transition-state theory on rev-vdW-DF2//r²SCAN+rVV10 predicts that the reaction O-SnMe(NMe2)2* + O3 → O-Sn(NMe2)2(OOOMe)* (oxidant's insertion; following O-H* + SnMe(NMe2)3 → O-SnMe(NMe2)2* + HNMe2; the grafted Sn is bonded to one O of the surface) on α-cristobalite SiO2(101) with 4.9 single silanols per nm² (1.63 nm² cell) (remark: not checked against measurements; a spin crossing wasn't calculated; a structure isn't fully relaxed; its electronic state is in doubt; one determinant describes ozone poorly; the surface has already gained unpaired spins) has a log10(k/s⁻¹) from the adsorbed state at 100 °C of 0.7, a log10(k/s⁻¹) from the adsorbed state at 200 °C of 3.3, a log10(k/s⁻¹) from the adsorbed state at 300 °C of 5.0 and a log10(k/s⁻¹) from the adsorbed state at 400 °C of 6.1.
transition-state theory on RPBE//r²SCAN+rVV10 gives the reaction PH2* → PH* + H* (decomposition of an adsorbed fragment; the group's H moves to a surface Ge atom that is two bonds from its site, and its P atom bonds to a surface Ge atom that is two bonds from its site) at the two atoms of one dimer (Ge-PH2 and Ge-H) on otherwise clean Ge(001)-2x1 strained in plane by +1.5% (A = 2.64 nm² per surface cell) (remark: r2SCAN+rVV10 missed its lab check on barriers; a state with two lone dangling bonds may have a lower, spin-polarized form; a structure isn't fully relaxed; its electronic state is in doubt; the path was followed in a higher electronic state) a log10(k/s⁻¹) at 300 °C of 0.2, a log10(k/s⁻¹) at 400 °C of 2.0 and a log10(k/s⁻¹) at 500 °C of 3.4.
transition-state theory on r²SCAN+rVV10 predicts that the etch step (*N)2(*NH)SiF + HF(g) + HF(g) → (*N)(*NH)SiF2 + *NH + HF(g) (HF breaking the Si-N back bond (to *N), with a second HF as the proton's relay) on amorphous Si3N4 with surface concentrations [F] = 4.3 nm⁻² and [NH] = 4.3 nm⁻² (cleavage of the 1.80 Å bond of the Si initially coordinated by F at 1.59 Å and N at 1.69, 1.80 and 1.84 Å, cell area 1.16 nm²) (remark: this method missed its lab check on barriers; its edge-sharing tetrahedra may be unusually reactive; one patch of a glass that a learned potential made; one site of one small amorphous model; the surface is metastable, as it has a lower form) has a log10(k/s⁻¹) for barrier crossing from the adsorbed state at 25 °C of -8.6, a log10(k/s⁻¹) for barrier crossing from the adsorbed state at 250 °C of 0.0 and a log10(k/s⁻¹) for barrier crossing from the adsorbed state at 600 °C of 4.5.